- m-ZrO<sub>2</sub>, Ge<sub>Zr</sub>-La<sub>Zr</sub> associate, ground-state configuration in each charge state: DFT-r2SCAN (remark: the pair may not be bound; its two charges lie on unlike sites or axes; not checked against measurements) trap level E<sub>t</sub> − E<sub>v</sub> (−1/−3) 3.43 eV, pressure coefficient of the energy separation from the VBM up to the (-1/-3) level 62 meV/GPa, d[E<sub>C</sub> − ε(-1/-3)]/dP -61 meV/GPa
- rhombohedral Sb2Te3 (R-3m), Ba on Sb's site: DD-RSH-CAM + a hydrogenic model with r2SCAN's band mass (remark: an unsure finite-size correction; spin-orbit coupling matters here, and is left out; this method missed its lab check) acceptor ionization energy (0/−1) 0.00 eV, trap depth E<sub>c</sub> − E<sub>t</sub> (0/−1) 0.28 eV
- wurtzite AlN (P63mc), Ga on Al's site next to S on N's site, in its lowest form at each charge: DD-r2SCAN (remark: not checked against measurements) acceptor ionization energy (0/−1) 5.98 eV, pressure coefficient of the energy separation from the VBM up to the (0/-1) level 21 meV/GPa, d[E<sub>C</sub> − ε(0/-1)]/dP 22 meV/GPa
- GaAs, Be<sub>Ga</sub>-Va<sub>As</sub> associate, magnetic moment 1 μB in charge state +1 and 0 μB in charge state 0, metastable configuration in charge states +1 and 0: DFT-r2SCAN (remark: one charge is never the lowest (negative U); one charge would lose its carrier to a band; this method missed its lab check) trap level E<sub>t</sub> − E<sub>v</sub> (+1/0) -0.10 eV, donor ionization energy (+1/0) 1.06 eV
- Si, Zn<sub>Si</sub>-F<sub>i</sub> associate, spin state with total moment 2 μB for defect charge +1 and 1 μB for defect charge 0: DD-r2SCAN (remark: the spin is unsure) trap level E<sub>t</sub> − E<sub>v</sub> (+1/0) 0.03 eV, donor ionization energy (+1/0) 1.12 eV
- sapphire (Al<sub>2</sub>O<sub>3</sub>), Hg<sub>Al</sub>, spin state with total moment 1 μB for defect charge +2 and 2 μB for defect charge +1: HISS (remark: this method missed its lab check) trap level E<sub>t</sub> − E<sub>v</sub> (+2/+1) 0.69 eV, trap depth E<sub>c</sub> − E<sub>t</sub> (+2/+1) 8.76 eV
- HfO2 (Pca21), Sr on Hf's site next to interstitial H, in its lowest form at each charge: DD-r2SCAN (remark: not checked against measurements) trap level E<sub>t</sub> − E<sub>v</sub> (−1/−3) 4.54 eV, pressure coefficient of the energy separation from the VBM up to the (-1/-3) level 8 meV/GPa, d[E<sub>C</sub> − ε(-1/-3)]/dP 3 meV/GPa
- ordered Hf<sub>0.5</sub>Zr<sub>0.5</sub>O<sub>2</sub> (No. 7), Mg<sub>Hf</sub>-W<sub>Hf</sub> associate, ordered alloy, lowest-energy configuration for each charge state: DFT-r2SCAN (remark: its two charges lie on unlike sites or axes; not checked against measurements) acceptor ionization energy (0/−1) 2.82 eV, pressure coefficient of the energy separation from the VBM up to the (0/-1) level 4 meV/GPa, d[E<sub>C</sub> − ε(0/-1)]/dP 9 meV/GPa
- 4H-SiC (No. 186), Mg<sub>Si</sub>-Si<sub>C</sub> associate, ground-state configuration in each charge state: DFT-HSE06 (remark: not checked against measurements) acceptor ionization energy (0/−1) 1.49 eV, pressure coefficient of the energy separation from the VBM up to the (0/-1) level 14 meV/GPa, d[E<sub>C</sub> − ε(0/-1)]/dP -12 meV/GPa
- β-Ga2O3 (C2/m), F on O's site next to a vacancy of Ga, on the Ga site with 4 O neighbours at a mean 1.84 Å and the O site with 3 Ga neighbours at a mean 1.91 Å, net spin 3 μB at charge +1 and 2 μB at charge 0, in a metastable form at charge +1: HISS (remark: this method missed its lab check) trap level E<sub>t</sub> − E<sub>v</sub> (+1/0) 1.10 eV, donor ionization energy (+1/0) 4.29 eV
- MgO (Fm-3m), C on O's site, net spin 3 μB at charge +1 and 2 μB at charge 0: DD-r2SCAN trap level E<sub>t</sub> − E<sub>v</sub> (+1/0) 3.64 eV, donor ionization energy (+1/0) 4.98 eV
- ordered In<sub>0.25</sub>Al<sub>0.75</sub>P (No. 215), Ta<sub>i</sub>, ordered alloy: r2SCAN with HSE06 band edges (remark: a lower state may be missing; spin-orbit coupling matters here, and is left out; less sure for a partly filled d or f shell; the host's gap may be too narrow) trap level E<sub>t</sub> − E<sub>v</sub> (+2/+1) 1.26 eV, trap depth E<sub>c</sub> − E<sub>t</sub> (+2/+1) 1.14 eV, trap level E<sub>t</sub> − E<sub>v</sub> (+1/0) 1.80 eV, donor ionization energy (+1/0) 0.61 eV